First-principles data

* Pb2CdS3 in Immm, neutral Pb vacancy, 30-atom cell: HSE06 hybrid DFT calculated largest E$_g$ near the Fermi energy 1.443 eV, calculated HOMO-LUMO energy gap ΔE$_{HL}$ 0.000 eV
* (100) Ag$_3$MnS$_4$ surface in I$\bar{4}$2m, slab thickness = 11.2 Å: DFT-LDA (remark: doubtful: it includes the strain energy of another functional's geometry) surface energy σ 0.57 J/m²
* TaSe2 in P-6m2: r²SCAN+rVV10 density of states within about 0.4 eV of the Fermi energy 0.634 states/eV per atom
* Cu$_2$O$_3$Sr in Pmmn: r2SCAN meta-GGA R at 589 nm 8.314 %, n(589 nm) 1.524, imaginary part of the refractive index at 589 nm 0.527, n(193 nm) 1.554, imaginary part of the refractive index at 193 nm 1.076
* (11$\bar{2}$0) Hf$_2$N$_3$Y surface in P$\bar{3}$m1, slab thickness = 9.7 Å: r²SCAN+SOC surface energy σ 2.65 J/m²
* Al$_3$Ge$_2$LaLu$_2$Ni in Amm2: r2SCAN meta-GGA density 7.317 g cm⁻³, mean nearest-neighbor separation 2.672 angstrom, length of lattice vector a 4.171 angstrom, lattice constant b 12.15 angstrom, c 6.933 angstrom, Lu–neighbour distance averaged over the 11 closest atoms 3.083 angstrom
* (001) Nb$_{10}$Ta surface in C2/m, slab thickness = 14.1 Å: DFT (PBEsol) density of states within about 0.2 eV of the Fermi energy 1.167 states/eV per atom
* SSeTlY in P6$_3$mc: r²SCAN+SOC calculated VBM–CBM gap 1.41 eV
* Ba$_6$NiSr$_8$ in R$\bar{3}$: DFT (PBEsol) formation energy from the elements 0.00 eV/atom
* Ag$_2$Au$_6$Cu$_2$Mn in C2/m: r2SCAN meta-GGA volume 16.3 Å3/atom
* Cs2OsCl5Br in I4mm: DFT (PBEsol) density of states within about 0.2 eV of the Fermi energy 0.699 states/eV per atom, spin polarization ratio near the Fermi energy -99.96 %, Voigt–Reuss–Hill shear modulus 6.27 GPa, VRH Young's modulus 15.95 GPa, elastic stiffness constant C$_{11}$ 21.67 GPa, elastic stiffness constant C$_{12}$ 5.92 GPa
* La$_5$SbSi$_2$ in Fmmm, $\mathrm{Sb_{Si}}^{0}$ (site 2 of 2), relative to the pure elements, supercell of 32 atoms: DFT (PBEsol) formation energy E$_f$ -0.66 eV